Computed values

According to rev-vdW-DF2, IrTeCl (space group #156) (remark: without LO-TO splitting) has a highest optical phonon frequency at Γ of 230 1/cm.
According to DFT-PBEsol, Pb2Mn2S3Te (space group Pm) (remark: not the ground state; without LO-TO splitting) has a highest optical phonon frequency at Γ of 322 1/cm.